Calculated properties

Compound  Symmetry  System  Functional  Remark  Result
Ge vacancy defect near the (001) Ge/HfO$_2$ interface  -  HfO$_2$/Ge(001) interface 1 at the upper face of the Ge, 7.5 Å deep in Ge, site with Ge coordination number 4  r2SCAN meta-GGA  one site in one model; includes a wider rearrangement of the stack; a nearby site is lower; a lower state of another sort isn't counted; not converged with the cell's size; the same calculation in HSE06 missed its lab check  effective correlation energy U (charge 0) 0.47 eV
combined attack of H$_3$PO$_4$ and H$_3$O⁺ on BF$_2$–OSi(OH)$_3$ with B–O bond rupture in water (molecular model of borosilicate glass)  -  3 extra explicit H2O, [preassociated etchant] = 1 M, associative mechanism  ωB97M-V/SMD//B3LYP-D4  this method missed its lab check; the change with temperature is unreliable  Gibbs energy barrier at 80 °C (largest rise from the reactants or any minimum reached first) 50.6 kJ/mol; log10 of the Eyring rate per bond in s⁻¹ (80 °C, 1 mol/L of preassociated etchant) 5.4; Gibbs energy barrier at 160 °C (largest rise from the reactants or any minimum reached first) 68.2 kJ/mol; log10 of the Eyring rate per bond in s⁻¹ (160 °C, 1 mol/L of preassociated etchant) 4.7
hydroxylated (111) surface of bixbyite-type In$_2$O$_3$ with a bridging OH coverage of 3.4 nm⁻²  -  surface O atom (bonded to H and In, and to Ga of the adsorbate; 0.7 Å above the adsorbate-free surface's top heavy atom) beside the adsorbed product of the step O-H* + GaMe3 → O-GaMe2* + CH4, areal coverage of 0.56 per square nanometer  PBEsol ΔSCF on r2SCAN+rVV10 geometries  its lab check passed, but had no case like this; the product may have lower forms  core-level O 1s binding energy (from the vacuum level of the adsorbate-free surface, calibrated to one measured line) 535.93 eV; core-level O 1s binding-energy shift (relative to the substrate's own line) 1.87 eV
amorphous In-Ga-O with In:Ga = 2:1  -  O atom (bonded to 3 In and 1 Ga; 3.98 Å from the defect) at interstitial H (charge -1; as a hydroxyl; nearest metals Ga at 2.4 Å, In at 2.5 Å, In at 2.7 Å, In at 2.9 Å and In at 3.0 Å)  r2SCAN meta-GGA  such values missed their lab check; a learned potential made the glass; the structure isn't a minimum in HSE06; it may ionize in a larger cell; metals trap two of the electrons, and in HSE06 such forms are almost never as stable as charge +1  quadrupole coupling C_Q of ¹⁷O -2.45 MHz; field-gradient asymmetry η 0.55
short-circuited LaNiO$_3$(001)/Hf$_{0.5}$Zr$_{0.5}$O$_2$(001)/LaNiO$_3$(001) capacitor with a polar Pca2_1 film and LaO-terminated electrodes  -  8 cation planes thick, ordered alloy, cubic perovskite LaNiO3 strained to fit the film, abrupt single-domain model, polarization counted from cubic fluorite  spin-polarized r2SCAN+rVV10 on geometries relaxed without spin  the same calculation in r2SCAN+rVV10 missed its lab check; the electrode is strained by up to 6.2%; an electrode reconstructed; includes any change in the interface's bonding  change in the electron barrier on polarization switching (pointing away from the electrode minus toward it) 0.36 eV
(001)-oriented Si with an otherwise H-saturated 2×1 surface reconstruction  -  reaction CH3* + H* → CH4(g) (recombinative desorption) at facing atoms of two dimer rows (Si-CH3 and Si-H), cell area 2.36 nm²  HSE06-D3(BJ)//r2SCAN+rVV10  its k-points omit Γ, so the gap may be too wide  lowest unoccupied level of the slab (after the step, with any gaseous product gone, relative to vacuum) -3.75 eV
monoclinic ZrO2  P21/c  Ga on Zr's site, charge +2, spin 3/2, about C1 symmetry, nucleus: O with 1 Ga at 2.17 Å and 2 Zr at 2.29 to 2.36 Å, with the most spin  PBEsol on HSE06 geometries  a lower, rearranged state exists  isotropic ¹⁷O hyperfine coupling a -8.52 MHz; axial ¹⁷O hyperfine coupling b (A∥ = a + 2b) -26.9 MHz; quadrupole coupling eQVzz/h of ¹⁷O -7.39 MHz; net spin on the atom (in its Voronoi cell) 0.717 electrons
amorphous InGaZnO4 of low density (4.75 g/cm³)  -  O atom (of a hydroxyl; neighbours Zn at 1.91 Å (which has 3 O), Ga at 1.95 Å (4 O); H at 0.972 Å; 0.97 Å from the defect) at interstitial H (charge +1; as a hydroxyl; nearest metals Zn at 2.4 Å, Ga at 2.5 Å, Zn at 2.7 Å, Zn at 3.3 Å and Zn at 3.3 Å), 1 eV broadening, energy scale calibrated to ZnO's measured peak  LAK with a full core hole on r2SCAN geometries  not checked against measurements; a learned potential made the glass; includes a lasting rearrangement of the glass  peak cross-section of the O K-edge absorption (1st of 2 peaks) 1.60 Mb; peak cross-section of the O K-edge absorption (2nd of 2 peaks) 0.47 Mb
As at the Σ3 (111)[1-10] symmetric tilt grain boundary in bcc Mo  -  one solute atom per 0.69 nm²  RPBE  only its sign in r2SCAN was checked against measurements  Rice-Wang change in the work of separation per solute atom (negative if embrittling) (solute left where the cleavage finds it) -0.33 eV
gadolinium- and silicon-doped Pca2_1 Hf$_{0.5}$Zr$_{0.5}$O$_2$ with the two dopants on 12.5% and 6.25% of the cation sites respectively and 3.12% of the O sites vacant for charge compensation  -  unstressed, one Hf$_{13}$Zr$_{13}$Gd$_4$Si$_2$O$_{62}$ special quasi-random structure, single-domain, long axis labelled 1, positive 3 along the polarization relative to the fluorite parent phase  r2SCAN meta-GGA  not checked against measurements; a more distorted form of the stress-free polar phase is lower  elastic constant C44 63 GPa; elastic constant C55 58 GPa; elastic constant C66 90 GPa
amorphous In-Zn-O with In:Zn = 1:2  -  O atom (bonded to 4 Zn; 3.60 Å from the defect) at interstitial H (charge +1; as a hydroxyl; nearest metals Zn at 2.4 Å, Zn at 2.4 Å, Zn at 2.5 Å, Zn at 2.6 Å and In at 2.8 Å)  HSE06 on r2SCAN geometries  such values missed their lab check; a learned potential made the glass  quadrupole coupling C_Q of ¹⁷O 2.19 MHz
surface step SiH$_3$N(C(CH$_3$)(NCH$_3$))(CH$_3$)* → SiH$_2$N(C(CH$_3$)(NCH$_3$))(CH$_3$)* + H* on the Ni/Si-terminated NiSi(010) surface (axes b < a < c)  -  -  RPBE//rev-vdW-DF2  it probably has a faster way to split  activation barrier from the adsorbed reactant 0.47 eV; energy of the transition state relative to the gas-phase reactant -0.04 eV
titanium monoaluminide  P4/mmm, #123  L1_0 structure under [001] compression, free to relax in all other stress components  r2SCAN meta-GGA  -  lowest phonon frequency (over a small supercell's wavevectors without the translations, negative if imaginary, at 8% compressive strain) 3.08 THz; lowest phonon frequency (over a small supercell's wavevectors without the translations, negative if imaginary, at 10% compressive strain) 1.61 THz
EtSH adsorbed on bare 4H-SiC(11-20)  -  coverage 0.93 per nm², intact  rev-vdW-DF2//r2SCAN+rVV10  the same calculation in r2SCAN+rVV10 missed its lab check; at best metastable, as a reacted form is lower in r2SCAN+rVV10  adsorption energy (negative if bound) -1.46 eV
zinc-blende ZnS  -  Al dopant on a Zn site complexed with a Zn-site vacancy, at the global minimum of its migration energy profile  GGA-PBEsol  not checked against measurements  relaxation volume (charge -1, Fermi level at the valence band top) -10.5 Å³; relaxation volume (charge -1, Fermi level at the conduction band bottom) -19.3 Å³
tetragonal (P42/nmc) phase of Hf$_{0.5}$Zr$_{0.5}$O$_2$ with cation-site Y on 6.25% of cation sites and anion-site H on 3.12% of anion sites  -  zero stress, one Hf$_{15}$Zr$_{15}$Y$_2$O$_{62}$H$_2$ special quasirandom structure (SQS)  r2SCAN meta-GGA  not checked against measurements; the tetragonal cell has distorted in this method  shortest edge of the pseudocubic cell 5.097 Å; middle edge of the pseudocubic cell 5.101 Å; longest edge of the pseudocubic cell 5.218 Å